DFT results

- W at the Ir(111)/TaN(0001) coincidence interface with Ta-terminated WC-type TaN, 1 solute per 1.02 nm², 16:13 surface unit cell match, twist angle 13.9°, TaN strain 2.7% and 2.7%: RPBE (remark: the same calculation in r2SCAN missed its lab check; an idealized interface, with no sites tried inside the TaN; the conductor would break within itself first) solute-induced change in the work of separation per solute atom in the Rice-Wang model, solute on the Ir side after fracture (negative = embrittling) -0.36 eV
- Mg substituting for Ir at the Σ5 (310)[001] symmetric tilt grain boundary in CsCl-type IrAl, one solute atom per 0.85 nm²: RPBE (remark: not checked against measurements) Rice-Wang change in cleavage work per impurity atom (negative when embrittling), impurity left in place on cleavage -1.20 eV
- S at the coincidence interface of Ru(0001) with N-terminated WC-type TaN(0001), one solute atom per 1.01 nm², matched at 16:13 surface cells, rotated by 13.9°, TaN strained by 2.2% and 2.2%: r2SCAN (remark: this method missed its lab check; an idealized interface, with no sites tried inside the TaN; the fracture surfaces are metastable) solute-induced change in the work of separation per solute atom in the Rice-Wang model, solute on the Ru side after fracture (negative = embrittling) -2.78 eV, areal change in interface separation energy caused by the solute, solute left on the Ru surface -0.44 J/m^2
- zinc at the coincidence-lattice interface of molybdenum (110) with the (0001) face of β-phase Si₃N₄, 1 solute per 1.05 nm², 15:2 surface unit cell match, twist angle 19.5°, Si₃N₄ strain 3.6% and 1.5%: RPBE (remark: the same calculation in r2SCAN missed its lab check; an idealized interface, with no sites tried inside the Si3N4; the fracture surfaces are metastable; the parted face has a broken bond, near which the guest sits; includes a transfer of charge that parted faces wouldn't have) change in ideal work of separation per segregant atom, Rice-Wang thermodynamic model, segregant on the Si₃N₄ fracture surface (negative if embrittling) -1.62 eV
- C substituting for Si at the coincidence interface of C54 TiSi2(001) with bcc Ta(110), one solute atom per 1.18 nm², matched at 6:15 surface cells, rotated by 10.7°, Ta strained by 1.6% and 0.2%, with a the shortest axis and c the longest: PBEsol (remark: the same calculation in r2SCAN missed its lab check; an idealized interface, with no sites tried inside the Ta; a lower, rearranged form isn't counted; the conductor would break within itself first) change in ideal work of separation per segregant atom, Rice-Wang thermodynamic model, segregant on the TiSi₂ fracture surface (negative if embrittling) -0.66 eV
- Ta occupying a Si site at the coincidence-site-lattice Σ5 (310)[001] symmetric tilt boundary in fluorite CoSi₂, one solute per 0.89 nm² of boundary area: PBEsol (remark: not checked against measurements; the fracture surfaces are metastable) Rice-Wang change in cleavage work per impurity atom (negative when embrittling), impurity left in place on cleavage 0.89 eV
- Br at the Σ5 (310)[001] symmetric tilt grain boundary in bcc Mo, one solute atom per 0.78 nm²: RPBE (remark: only its sign in r2SCAN was checked against measurements) Rice-Wang change in cleavage work per impurity atom (negative when embrittling), impurity left in place on cleavage -4.71 eV
- Mo-for-Al substitution at the NiAl(110)‖w-AlN(0001̄) (N-terminated) coincidence interface, 1 solute per 0.93 nm², 8:11 surface unit cell match, twist angle 12.4°, AlN strain 3.7% and -2.7%: RPBE (remark: the same calculation in r2SCAN missed its lab check; an idealized interface, with no sites tried inside the AlN; the conductor would break within itself first) change in ideal work of separation per segregant atom, Rice-Wang thermodynamic model, segregant on the NiAl fracture surface (negative if embrittling) -0.05 eV
- Te-segregated Cu(111)/Ru(0001) coincidence interface, one solute per 0.72 nm² of interface, lattice-matched at 13:12 surface cells with a 16.1° twist, mismatch strain of -2.7% and -2.7% taken up by Ru: RPBE (remark: the same calculation in r2SCAN missed its lab check; an idealized interface, with no sites tried inside the Ru; the conductor would break within itself first) solute-induced change in the work of separation per solute atom in the Rice-Wang model, solute on the Cu side after fracture (negative = embrittling) -1.74 eV
- Mo on the Cu site at the (112)[11̄0] symmetric tilt grain boundary in θ-CuAl₂, one solute per 0.83 nm² of boundary area: RPBE (remark: not checked against measurements; the fracture surfaces are metastable) Rice-Wang change in cleavage work per impurity atom (negative when embrittling), impurity left in place on cleavage 0.89 eV
- La at the coincidence-site-lattice interface Cu(111)/bcc Ta(110), one solute per 0.78 nm² of interface, lattice-matched at 14:10 surface cells with a 10.2° twist, mismatch strain of 3.1% and -2.7% taken up by Ta: PBEsol (remark: the same calculation in r2SCAN missed its lab check; an idealized interface, with no sites tried inside the Ta; the conductor would break within itself first) solute-induced change in the work of separation per solute atom in the Rice-Wang model, solute on the Ta side after fracture (negative = embrittling) -1.89 eV
- B interstitial at the coincidence-site-lattice interface between tetragonal WSi₂(110) and N-terminated TiN(111), 1 solute per 0.71 nm², 4:9 surface unit cell match, twist angle 0.2°, TiN strain 1.2% and 0.4%: PBEsol (remark: the same calculation in r2SCAN missed its lab check; an idealized interface, with no sites tried inside the TiN; the fracture surfaces are metastable) change in ideal work of separation per segregant atom, Rice-Wang thermodynamic model, segregant on the WSi₂ fracture surface (negative if embrittling) 0.06 eV
- Ni solute at the Σ3 (112)[11̄0] STGB in fcc Rh, one solute per 0.71 nm² of boundary area: RPBE (remark: only its sign in r2SCAN was checked against measurements) solute-induced change in the work of separation per solute atom in the Rice-Wang model, lowest-energy site on either fracture surface (negative = embrittling) -0.11 eV
- Sb substituting for Si at the coincidence interface of tetragonal MoSi₂(110) with N-terminated TiN(111), 1 solute per 0.71 nm², 4:9 surface unit cell match, twist angle 0.1°, TiN strain 0.9% and 0.6%: r2SCAN (remark: this method missed its lab check; an idealized interface, with no sites tried inside the TiN; the fracture surfaces are metastable) change in ideal work of separation per segregant atom, Rice-Wang thermodynamic model, segregant on the TiN fracture surface (negative if embrittling) 0.03 eV, segregation-induced change in W_sep per unit area (solute staying on the TiN fracture surface) 0.01 J/m^2
- Ga at the coincidence interface of Cu(111) with Ta-terminated WC-type TaN(0001), one solute atom per 0.66 nm², matched at 4:3 surface cells, rotated by 30°, TaN strained by -0.6% and -0.6%: RPBE (remark: the same calculation in r2SCAN missed its lab check; an idealized interface, with no sites tried inside the TaN; the conductor would break within itself first) solute-induced change in the work of separation per solute atom in the Rice-Wang model, solute on the Cu side after fracture (negative = embrittling) -0.14 eV
- titanium substituted for silicon at the (103)[010] symmetrical tilt grain boundary in C11b-structured MoSi₂, one solute per 0.99 nm² of boundary area: r2SCAN (remark: not checked against measurements) solute-induced change in the work of separation per solute atom in the Rice-Wang model, lowest-energy site on either fracture surface (negative = embrittling) 0.16 eV, segregation-induced change in ideal work of fracture per unit area, solute at its most stable site on either fracture surface 0.03 J/m^2, E_seg^FS (substitutional in bulk MoSi₂ → lowest-energy site on either fracture surface, negative = bound) -1.35 eV
- N interstitial at the (114)[11̄0] symmetric tilt GB in C11b WSi₂, one solute per 0.82 nm² of boundary area: RPBE (remark: not checked against measurements) Rice-Wang change in cleavage work per impurity atom (negative when embrittling), impurity left in place on cleavage -1.67 eV
- Sb substituting for Si at the coincidence interface of Si-terminated CoSi2(111) with Ti(0001), one solute atom per 0.86 nm², matched at 7:12 surface cells, rotated by 10.9°, Ti strained by -2.2% and -2.2%: PBEsol (remark: the same calculation in r2SCAN missed its lab check; an idealized interface, with no sites tried inside the Ti; the partner has distorted; the fracture surfaces are metastable; the interface was relaxed in a higher electronic state; the conductor would break within itself first) change in ideal work of separation per segregant atom, Rice-Wang thermodynamic model, segregant on the CoSi₂ fracture surface (negative if embrittling) -1.52 eV
- Ti replacing Ni at the coincidence-site interface joining the (110) face of NiAl to a graphene bilayer, a single solute atom per 1.04 nm², 9:20 in-plane cell ratio, misoriented by 30°, graphene strained 0.8%/-1.2%: RPBE+D4 (remark: the same calculation in r2SCAN missed its lab check; an idealized interface, with no sites tried inside the graphene; its dispersion energy is unsure; its electronic state is unsure) change in ideal work of separation per segregant atom, Rice-Wang thermodynamic model, segregant on the NiAl fracture surface (negative if embrittling) 0.39 eV
- Co_Si at the coincidence-site interface between C54 TiSi₂(001) and bilayer graphene, 1 solute per 0.59 nm², 1:4 surface-cell match, 0.1° rotation, graphene strained -2.8% and -3.4%, a < b < c setting: rev-vdW-DF2 (remark: the same calculation in r2SCAN missed its lab check; an idealized interface, with no sites tried inside the graphene; the fracture surfaces are metastable) change in ideal work of separation per segregant atom, Rice-Wang thermodynamic model, segregant on the TiSi₂ fracture surface (negative if embrittling) 0.03 eV
- Al at the coincidence-site interface joining Rh(111) to TiN(001), 1 solute per 1.00 nm², 16:11 surface unit cell match, twist angle 4.3°, TiN strain 2.4% and -0.8%: PBEsol (remark: the same calculation in r2SCAN missed its lab check; an idealized interface, with no sites tried inside the TiN) change in ideal work of separation per segregant atom, Rice-Wang thermodynamic model, segregant on the TiN fracture surface (negative if embrittling) 3.14 eV
- S substitution for Al at the Al-terminated θ-CuAl₂(001) ∥ Ta-terminated WC-type TaN(0001) CSL interface, 1 solute per 1.08 nm², 3:15 surface unit cell match, twist angle 15°, TaN strain 0.1% and -3.7%: RPBE (remark: the same calculation in r2SCAN missed its lab check; an idealized interface, with no sites tried inside the TaN; the conductor would break within itself first; the fracture surfaces are metastable) change in ideal work of separation per segregant atom, Rice-Wang thermodynamic model, segregant on the CuAl₂ fracture surface (negative if embrittling) -1.86 eV
- Sn located at the coincidence interface formed by Ru(0001) and the Al-terminated α-Al₂O₃(0001) surface, 1 solute per 0.76 nm², 3:1 surface unit cell match, twist angle 30°, Al₂O₃ strain -1.6% and -1.6%: RPBE (remark: the same calculation in r2SCAN missed its lab check; an idealized interface, with no sites tried inside the Al2O3; the cell's two interfaces act on each other across the thin layer; a lower structure may exist; a lower, rearranged form isn't counted) solute-induced change in the work of separation per solute atom in the Rice-Wang model, solute on the Ru side after fracture (negative = embrittling) -2.40 eV
- Ta at the Σ27 (115)[1-10] symmetric tilt grain boundary in fcc Cu, one solute atom per 1.00 nm²: RPBE (remark: only its sign in r2SCAN was checked against measurements) solute-induced change in the work of separation per solute atom in the Rice-Wang model, lowest-energy site on either fracture surface (negative = embrittling) 0.18 eV